* CeHIBr (P-3m1): r²SCAN+rVV10 field gradient Vzz (H) -0.37 ×10²¹ V/m², field gradient's asymmetry (H) 0.00, quadrupole coupling size (H) 0.025 MHz, highest NQR line (H) 0.019 MHz, field gradient Vzz (I) 7.17 ×10²¹ V/m², field gradient's asymmetry (I) 0.07
* NiC8H12S4 (P-1): hybrid DFT (HSE06) calculated least direct gap 0.64 eV, calculated band gap with spin-orbit coupling 0.64 eV
* AlNaGe2O6 (C2/c): DFT (r2SCAN) formation energy -2.2 eV per atom
* Sr2BN2Cl (Pnma): DFT (r2SCAN) distance to the next valence band 0.00 eV
* Zn2CuPt (Pmmn): DFT (r2SCAN) (remark: metallic, and in good metals electrons carry most of the heat) bulk over shear modulus 3.77, longitudinal sound speed 4.23 km/s, transverse sound speed 1.87 km/s, mean sound speed 2.11 km/s, Debye temperature 265 K, minimum lattice thermal conductivity 0.79 W/(m K)
* AlLa5Te4 (I4/m): r²SCAN+rVV10 wavelength (dip in reflectance) 440 nm, reflectance (dip in reflectance) 20 %
* GaMn4Mo (F-43m): DFT (r2SCAN) calculated band gap 0.0 eV
* Co5ZrSc4 (P4/mmm): DFT (r2SCAN) colour CIELAB (L*) 74, colour CIELAB (a*) -2, colour CIELAB (b*) -4, colour CIELAB (C*) 5